Calculated properties

Crystal	Space group	Case	Functional	Calculated bandgap energy [eV]	measured
La3CuSnSe7	P63	-4.5% uniaxial strain along [11-20], other dimensions held	RS-DDH	2.02	-
rutile germanium(IV) oxide	-	-0.8% [001] uniaxial strain	GW (G0W0 from r²SCAN)	4.32	unstrained GeO2 (rutile, P42/mnm): band gap 4.68 eV
Sc2AuAl3	Pmm2	-	GAM	0.00	-
silver chromium dioxide	Cmcm	-	HSE	3.14	AgCrO2 (R-3m): band gap 1.68 eV
Mg2Hg3Se3Te2	R3m	+1.5% biaxial strain in the (0001) plane	LDA	0.00	-
Ba2CdB2O6	C2/m	+3% [010] uniaxial strain	HSE	5.08	-
BaAl2SiSe6	P1	+2.4% biaxial strain in the (010) plane, other dimensions held	GW (G0W0 from HSE06)	4.23	-
TiNb2Mo3	Cmm2	-	HSE	0.00	-
AgSnSb	F-43m	+0.75% uniaxial strain along [001]	HISS+SOC	0.00	-
Sr2ZnTe2F2	P-4m2	+3.6% biaxial strain in the (100) plane, other dimensions held	DD-RSH-CAM	2.71	-
AuPO4	I-4	on the lattice of AuAsO4	HSE	2.95	-
ordered In0.5Al0.5Bi	I-42d	-	GGA-PBEsol	0.00	-